DFT results

Within DFT (r2SCAN), Ca6Pd2Si (P-62m) is found to have a 450 nm reflectance of 42 %, a 550 nm reflectance of 44 %, a 633 nm reflectance of 54 % and a 650 nm reflectance of 52 %.
Within DFT (r2SCAN), Mg2Pt2Ga (C2/c, #15) is found to have a 450 nm reflectance of 48 %, a 550 nm reflectance of 56 %, a 633 nm reflectance of 56 % and a 650 nm reflectance of 56 %.
Pd5Se (C2/m, #12) was studied in DFT (r2SCAN), where its 450 nm reflectance equals 55 %, its 550 nm reflectance equals 59 %, its 633 nm reflectance equals 63 % and its 650 nm reflectance equals 64 %.
Within DFT (r2SCAN), Co2Pt (I4/mmm, #139) is found to have a 450 nm reflectance of 67 %, a 550 nm reflectance of 67 %, a 633 nm reflectance of 68 % and a 650 nm reflectance of 68 %.
LaIrPdSb2 (P4/nmm) was studied in DFT (r2SCAN), where its 450 nm reflectance equals 41 %, its 550 nm reflectance equals 39 %, its 633 nm reflectance equals 40 % and its 650 nm reflectance equals 40 %.
Nb2RhAl3 (P6_3/mmc, #194) was studied in DFT (r2SCAN), where its 450 nm reflectance equals 52 %, its 550 nm reflectance equals 49 %, its 633 nm reflectance equals 53 % and its 650 nm reflectance equals 54 %.
Within DFT (r2SCAN), Ti4CrTc5 (P4/mmm, #123) is found to have a 450 nm reflectance of 57 %, a 550 nm reflectance of 54 %, a 633 nm reflectance of 57 % and a 650 nm reflectance of 58 %.
Within DFT (r2SCAN), La3Ru8B6 (Fmmm, #69) is found to have a 450 nm reflectance of 45 %, a 550 nm reflectance of 42 %, a 633 nm reflectance of 45 % and a 650 nm reflectance of 47 %.
Within DFT (r2SCAN), Sr4Au3Sn (Pmm2) is found to have a 450 nm reflectance of 38 %, a 550 nm reflectance of 44 %, a 633 nm reflectance of 49 % and a 650 nm reflectance of 50 %.
Within DFT (r2SCAN), La3Cu4Ag2 (C2/m, #12) is found to have a 450 nm reflectance of 44 %, a 550 nm reflectance of 55 %, a 633 nm reflectance of 73 % and a 650 nm reflectance of 76 %.
Y3Pd2Zn7 (R-3m, #166) was studied in DFT (r2SCAN), where its 450 nm reflectance equals 37 %, its 550 nm reflectance equals 57 %, its 633 nm reflectance equals 69 % and its 650 nm reflectance equals 71 %.
BaSrGa2Si2 (P-3m1, #164) was studied in DFT (r2SCAN), where its 450 nm reflectance equals 41 %, its 550 nm reflectance equals 40 %, its 633 nm reflectance equals 34 % and its 650 nm reflectance equals 33 %.